Computed values

Task: estimate the PBE0-D3(BJ)/SMD//B3LYP-D4 result for Si–O bond cleavage in Si(OSiH3)F2-OSiH3 (a cluster model of SiO2) by F⁻ in aqueous solution (no added explicit waters, c(etchant) = 1 mol dm⁻³, via an associative pathway) (remark: this method missed its lab check; no saddle was found, so a constrained structure stands in for it; in ωB97M-V/SMD it lies below a neighboring minimum, so is no barrier from that side; with so few waters the separated reactants lie too high, so the etchant seems too reactive).
Answer: G(TS2) − G(separated reactants) for the Si–O bond-breaking step at 25 °C 30.0 kJ mol⁻¹

Task: estimate the DD-RSH-CAM result for Ba on Al's site in zinc-blende AlP (space group F-43m) (remark: this method missed its lab check on levels).
Answer: PL FWHM (300 K, hole capture, initial charge -1) 0.32 eV